Computed values

crystal  symmetry  system  method  remark  result  experiment
ZrSiC₂  P3m1, #156  -  SevenNet-l3i5 (machine-learned potential)  -  mean atomic volume 13.4 Å^3/atom  -
ZrHfSe₄  I4̄m2, #119  uniaxial strain ∥ [001]: +1.5%  PET-OMat-S+D3(BJ) (machine-learned potential)  -  E(ε) − E(0) 0.679 meV per atom; stress along the uniaxial loading direction (positive for tension) 0.596 GPa  -
ε-InSe  -  -2.4% biaxial strain parallel to (0001), zero out-of-plane strain  PBE+D3(BJ)  -  lowest zone-center optical phonon frequency (negative if imaginary) 20.06 cm-1  -
BaSrF2Cl2  R-3m  -  HSE06@PBE  -  computed smallest direct gap 6.037 eV  -
TiVO4  I-4m2  -  PW91  -  electronic density of states near the Fermi level (within about 0.2 eV) 0.529 states/eV per atom; spin polarization P close to the Fermi level 97.95 %; largest local spin magnetic moment μ_spin 0.992 Bohr magnetons  -
SiGe₁₁  P3m1, #156  -  PBEsol  -  formation enthalpy 0.02 eV/atom  -
WN  F4̄3m, #216  -  r2SCAN+SOC  -  formation enthalpy 0.19 eV/atom  WN (δ, WC-type, P-6m2): formation enthalpy = -24.5 kJ/mol (298 K)
GaIn₃Se₂S₂  P3m1, #156  (0001) biaxial strain, ε = -3%  PBE+D3(BJ)  -  computed smallest direct gap 1.116 eV  -
Al₂TeSe  -  free-standing 2D crystal  HSE06@PBE  doubtful  EA 3.36 eV  -
HfSc₂SrO₆  Imm2, #44  pressure: 8 GPa  PBEsol  -  maximum first-shell Sc–neighbour separation r_max 2.203 Å; change in cell volume -4.856 %  -
SiGe₅N₈  Pm, #6  (001) biaxial strain, ε = +1.5%  HSE06@PBE  -  computed VBM–CBM gap 3.79 eV  -
NbZrSr₂O₆  P4/mmm, #123  -  PBEsol  -  mean atomic volume 13.6 Å^3/atom  -